Simulation summary

* BeO [F-43m], (110) surface, 8.1 Å film: Tersoff (force field) surface energy 0.88 J/m²
* Pt₂AgCu₄ [R3m], (11-20) surface, 6.7 Å film: BEEF-vdW work function 4.80 eV
* FeCuBi₂O₆ [R3], neutral copper vacancy, 40-atom cell: r²SCAN (remark: not the ground state; doubtful) mean outward shift of the defect site's first shell of neighbours 0.146 Å, largest shift of a host atom 0.188 Å
* PbZnO2 [P4mm]: r2SCAN+rVV10 volume 17.2 Å³ per atom
* MgNb₂Ir₃ [P4/mmm]: r2SCAN+SOC (remark: doubtful: it includes the strain energy of another functional's geometry) energy of formation -0.54 eV per atom
* Ra₂AuO₃ [Immm], (001) surface, 13.4 Å film: PBEsol work function 1.49 eV
* BeAg2SiSe4 [I-4]: MVS hole mass (harmonic mean over directions) 0.579 m_e
* copper molybdate [Cmcm], (110) surface, 9.6 Å film: r²SCAN surface energy 2.19 J/m²
* Au₃In₃Sn₂, (110)-oriented film, about 10 Å thick ({110} on the underlying tetragonal axes): PBEsol lattice constant a 4.744 Å, lattice constant b 15.87 Å, mean distance to the nearest neighbour 2.938 Å, height between the outermost atoms 7.820 Å
* magnesium metasilicate post-perovskite [Cmcm], rhodium dopant on a magnesium site, 1 in 12: vdW-DF-cx computed gap between filled and empty levels 0.697 eV
* MgPt₂Zn₂Ga₂ [R-3m]: SevenNet-0 (machine-learned potential) volume 16.3 Å³ per atom
* Y2AsSb [P63/mmc], (11-20) surface, 4.2 Å film: PBEsol surface energy 1.00 J/m²